DFT results

Li4CuNCl2 (#71), (1 0 0) surface plane, 7.2 Å slab
functional: r2SCAN+D3(BJ)
ionization potential (IP): 3.36 eV

NdAsO4 (I41/a), (001) surface, 5.7 Å film
functional: N12-SX
ionization potential (IP): 7.20 eV